DFT results

HfSiO4 (space group I41/amd), neutral Si vacancy, Si-rich | r2SCAN meta-GGA | formation energy: 13.75 eV
Fe₄Ni₃ (space group P1̄, no. 2), neutral vacant Ni site, nickel chemical potential at its upper limit | r2SCAN meta-GGA | formation energy: 2.00 eV
MgCdO₂ (space group I4̄2d, no. 122), neutral vacant O site, oxygen chemical potential at its upper limit | r2SCAN meta-GGA | formation energy: 4.00 eV
Y2AlTe (space group R-3m), neutral Al vacancy, Al-rich | r2SCAN meta-GGA | formation energy: 1.21 eV
GdGaO₃ (space group Pnma, no. 62), neutral vacant O site, oxygen chemical potential at its upper limit | r2SCAN meta-GGA | formation energy: 5.76 eV
Sc₆Mg₂N (space group Fm3̄m, no. 225), neutral vacant N site, nitrogen chemical potential at its upper limit | r2SCAN meta-GGA | formation energy: 4.76 eV
A-site-ordered perovskite CaCu₃V₄O₁₂, neutral vacant O site, oxygen chemical potential at its upper limit | r2SCAN meta-GGA | formation energy: 3.48 eV
NaCuHfSe₃ (space group Pnma, no. 62), neutral vacant Cu site, copper chemical potential at its upper limit | r2SCAN meta-GGA | formation energy: 0.52 eV
Mg₃HgSe₄ (space group P4̄3m, no. 215), neutral vacant Hg site, mercury chemical potential at its upper limit | r2SCAN+rVV10 | formation energy: 3.28 eV
Pb4Ti3TeO13 (space group R3m), neutral O vacancy, O-rich | r2SCANh | formation energy: 2.70 eV
ScMoO₄ (space group P1̄, no. 2), neutral vacant O site, oxygen chemical potential at its upper limit | r2SCAN meta-GGA | formation energy: 5.03 eV
SrPdCd₄ (space group Cmcm, no. 63), neutral vacant Cd site, cadmium chemical potential at its upper limit | r2SCAN meta-GGA | formation energy: 0.75 eV
Tl2CdGeTe4 (space group I-42m), neutral Te vacancy, Te-rich | r2SCAN+rVV10 | formation energy: 1.38 eV
NaGaTe2 (space group I4/mcm), neutral Ga vacancy, Ga-rich | r2SCAN meta-GGA | formation energy: 2.84 eV
NaFe(SeO₃)₂ (space group Pna2₁, no. 33), neutral vacant Fe site, iron chemical potential at its upper limit | r2SCAN+U | formation energy: 8.22 eV
Ag2VO2(PO4) (space group C2/m), neutral Ag vacancy, Ag-rich | r2SCAN meta-GGA | formation energy: 1.10 eV
NdNiGe₂ (space group Cmcm, no. 63), neutral vacant Ni site, nickel chemical potential at its upper limit | r2SCAN meta-GGA | formation energy: 1.26 eV
NiGeTeO₆ (space group P3̄1c, no. 163), neutral vacant O site, oxygen chemical potential at its upper limit | r2SCAN+U | formation energy: 3.22 eV
Cu3TaTe4 (space group P-43m), neutral Cu vacancy, Cu-rich | r2SCAN+rVV10 | formation energy: 0.16 eV
Ce₃Ta₂N₆ (space group I4/mmm, no. 139), neutral vacant N site, nitrogen chemical potential at its upper limit | r2SCAN meta-GGA | formation energy: 3.23 eV
BaCu2Se2 (space group I4/mmm), neutral Cu vacancy, Cu-rich | r2SCAN meta-GGA | formation energy: 0.03 eV
orthorhombic CaTiO₃ (space group Pnma, no. 62), neutral vacant O site, oxygen chemical potential at its upper limit | r2SCAN meta-GGA | formation energy: 5.68 eV
Pd₄Cu₃Ga₂ (space group P3̄m1, no. 164), neutral vacant Ga site, gallium chemical potential at its upper limit | r2SCAN meta-GGA | formation energy: 2.20 eV
thio-LISICON Li₄GeS₄, neutral vacant S site, sulfur chemical potential at its upper limit | r2SCAN+rVV10 | formation energy: 2.19 eV